Simulation summary

[r²SCAN+rVV10] freestanding Hf₀.₅Zr₀.₅O₂ membrane with (111) faces and 3 cation layers, derived from the polar oIII polymorph (Pca2_1), polar axis c, Hf and Zr in alternate planes, 1×2 cell, with 1 × (O²⁻ added on the positive face and O²⁻ taken off on the negative face) per 91 Å² cell (remark: not checked against measurements): average cation Bader charge in cation layer 1 (counted from the positive polar surface) = 2.63 e, average cation Bader charge in cation layer 2 (counted from the positive polar surface) = 2.66 e, average cation Bader charge in cation layer 3 (counted from the positive polar surface) = 2.64 e
[r²SCAN+rVV10] a free-standing (100) film of 6 cation layers cut from non-polar orthorhombic (Pbcn) HfO2, indexed on a 4.9 × 5.7 × 5.2 Å cell, with 1 × (O replaced by NH) on each face per 30 Å² cell (remark: not checked against measurements): mean cation q_Bader (cation layer 1 from the surface, two-face average) = 2.54 e, mean cation q_Bader (cation layer 2 from the surface, two-face average) = 2.61 e, mean cation q_Bader (cation layer 3 from the surface, two-face average) = 2.66 e
[r²SCAN+rVV10] unsupported 8-cation-layer ZrO₂ (112) slab cleaved from the tetragonal P42/nmc phase, indexed on a 3.6 × 3.6 × 5.2 Å cell, 2×1 cell, bare (remark: not checked against measurements; it may have no barrier to the lower form; only metastable): mean cation q_Bader (cation layer 1 from the surface, two-face average) = 2.60 e, mean cation q_Bader (cation layer 2 from the surface, two-face average) = 2.66 e, mean cation q_Bader (cation layer 3 from the surface, two-face average) = 2.69 e, mean cation q_Bader (cation layer 4 from the surface, two-face average) = 2.69 e
[r²SCAN+rVV10] a free-standing (100) film of 6 cation layers cut from brookite (Pbca) TiO2, indexed on a 9.2 × 5.4 × 5.1 Å cell, with 1 HCl taken up on each face per 28 Å² cell (remark: not checked against measurements): mean cation q_Bader (cation layer 1 from the surface, two-face average) = 2.28 e, mean cation q_Bader (cation layer 2 from the surface, two-face average) = 2.35 e, mean cation q_Bader (cation layer 3 from the surface, two-face average) = 2.35 e